Computed values

r²SCAN with HSE06 band edges run on tetragonal YNbO4 in I41/a, point defect Y_Nb (remark: further charges may be stable) finished: FWHM at 300 K of the luminescence from electron capture by a centre of charge -1 = 0.76 eV
r²SCAN with HSE06 band edges run on Sr2CaBN3 in P4/mmm, point defect Si_B (remark: further charges may be stable) finished: FWHM at 300 K of the luminescence from electron capture by a centre of charge 0 = 0.52 eV
DD-RSH-CAM run on ZrO2 in P42/nmc, point defect Mo_Zr finished: emission linewidth at 300 K for hole capture by the 0 charge state = 0.76 eV
r²SCAN+rVV10 with HSE06 band edges run on Ba2TiS4 in P21/m, point defect Cl_S, site 2e at 0.63 0.25 0.95 (remark: further charges may be stable) finished: emission linewidth at 300 K for hole capture by the 0 charge state = 0.42 eV
r²SCAN with HSE06 band edges run on scheelite LuNbO4 in I41/a, Cl on O's site finished: emission linewidth at 300 K for hole capture by the 0 charge state = 0.61 eV
r²SCAN+rVV10 with HSE06 band edges run on BiIn3S4 in Cc, interstitial Bi (remark: further charges may be stable) finished: FWHM at 300 K of the luminescence from electron capture by a centre of charge +2 = 0.25 eV
r²SCAN with HSE06 band edges run on Sr2GeO4 in Fddd, point defect Al_Ge finished: FWHM at 300 K of the luminescence from electron capture by a centre of charge 0 = 0.69 eV
r²SCAN with HSE06 band edges run on Bi2Si3O9 in P63/m, point defect N_O, site 12i at 0.08 0.66 0.61 finished: FWHM at 300 K of the luminescence from electron capture by a centre of charge 0 = 0.75 eV
r²SCAN with HSE06 band edges run on Y2Hf2O5Se2 in I4/mmm, point defect Zr_Y finished: emission linewidth at 300 K for hole capture by the 0 charge state = 0.49 eV
r²SCAN with HSE06 band edges run on Bi2Mo3O12 in P21/c, point defect Sn_Bi, site 4e at 0.09 0.13 0.42 finished: emission linewidth at 300 K for hole capture by the -1 charge state = 0.57 eV
r²SCAN+rVV10 with HSE06 band edges run on TaI2Cl2 in Immm, O on Cl's site finished: emission linewidth at 300 K for hole capture by the -1 charge state = 0.34 eV
r²SCAN with HSE06 band edges run on Sr2BN2F in Pnma, point defect v_Sr, site 4c at 0.18 0.25 0.52 (remark: further charges may be stable) finished: FWHM at 300 K of the luminescence from electron capture by a centre of charge -1 = 0.51 eV